Calculated properties

Rb₂SCl₄ [I4/mmm] by MACE-MPA-0+D3(BJ) (machine-learned potential) → ΔHf -1.39 eV atom⁻¹
TaB [Cmcm] by RPA@r2SCAN → ΔHf -0.87 eV atom⁻¹
PbCd₂SnS₄ [Pmmm] by PET-MAD-S 1.6 (machine-learned potential) → ΔHf -0.60 eV atom⁻¹
Mg2MnCl6 [C2/m], spins ferromagnetic by DFT-r2SCAN (remark: doubtful: it includes the strain energy of another functional's geometry) → ΔHf -1.97 eV atom⁻¹
strontium zincate [Cmcm] by DFT-r2SCAN → ΔHf -2.32 eV atom⁻¹
Y₆PdIn₂ [P6̄2m] by PET-OMat-S (machine-learned potential) → ΔHf -0.46 eV atom⁻¹
Ag₆BiPS₆ [R3] by rSCAN → ΔHf -0.19 eV atom⁻¹
ordered HfSe₁.₇₅Te₀.₂₅ [P3m1] by optB88-vdW (remark: doubtful: it includes the strain energy of another functional's geometry) → ΔHf -1.36 eV atom⁻¹
ScNiCuAl [P-3m1] by DFT-HSE06 → ΔHf -0.53 eV atom⁻¹
NbAu₆Ag [C2/m] by SevenNet-l3i5 (machine-learned potential) → ΔHf -0.05 eV atom⁻¹
SrIrRhO₆ [P3̄1m] by DFT-r2SCAN → ΔHf -1.37 eV atom⁻¹
ordered GaAs₀.₈₇₅Sb₀.₁₂₅ [R3] by DFT-PBEsol → ΔHf -0.16 eV atom⁻¹
ScMnAu₂ [P4/mmm] by DFT-r2SCAN (remark: not the ground state) → ΔHf -0.56 eV atom⁻¹
Ti₂Pt₂In [P4/mbm] by DFT-PBEsol → ΔHf -0.78 eV atom⁻¹
Zr₅Al₂Ge₃ [R3̄m] by DFT (LDA) → ΔHf -0.50 eV atom⁻¹
Ti8Ge [I4/mmm] by PET-MAD-S 1.6 (machine-learned potential) → ΔHf -0.17 eV atom⁻¹
RuIrCuZn [F4̄3m] by RPA@PBEsol (remark: doubtful: it includes the strain energy of another functional's geometry) → ΔHf 0.14 eV atom⁻¹
Cr6N [P-31m] by RPA@PBEsol (remark: doubtful: it includes the strain energy of another functional's geometry) → ΔHf 0.02 eV atom⁻¹
ZnCd4Se5 [I-4] by DFT (LDA) → ΔHf -0.54 eV atom⁻¹
ordered Mg₀.₇₅Zn₀.₂₅S₀.₅Se₀.₅ [P3m1] by MACE-MPA-0 (machine-learned potential) → ΔHf -1.16 eV atom⁻¹
SnZnSe2 [P4/mmm] by DFT-r2SCAN → ΔHf -0.38 eV atom⁻¹
NiAuPd₃In [P6̄m2] by AM05 (remark: doubtful: it includes the strain energy of another functional's geometry) → ΔHf -0.13 eV atom⁻¹
LuScCu₂O₂Se₂ [P4mm] by DFT-HSE06 (remark: doubtful: it includes the strain energy of another functional's geometry) → ΔHf -2.07 eV atom⁻¹
GdY₃Lu₄O₁₂ [Pm] by DFT-PBEsol → ΔHf -3.55 eV atom⁻¹
CoPtNi3Al5 [I4mm] by DFT-r2SCAN → ΔHf -0.71 eV atom⁻¹
Sr₃Cd₄Si₂ [C2/m] by SG4 (remark: doubtful: it includes the strain energy of another functional's geometry) → ΔHf -0.32 eV atom⁻¹
Rb₃CrH₆ [Fm3̄m] by DFT-HSE06 → ΔHf -0.24 eV atom⁻¹
WTa₅Al₂ [P4̄m2] by DFT-r2SCAN → ΔHf -0.14 eV atom⁻¹
ordered Ba₀.₅Sr₀.₅Sn₂ [P2/m] by DFT-r2SCAN → ΔHf -0.65 eV atom⁻¹
ordered CdS₀.₂Se₀.₂Te₀.₆ [Cm] by DFT-PBEsol → ΔHf -0.44 eV atom⁻¹
TiCuSi [P6₃/mmc] by DFT-PBEsol → ΔHf -0.56 eV atom⁻¹
PbCa₃S₄ [Cmmm] by DFT-r2SCAN → ΔHf -2.00 eV atom⁻¹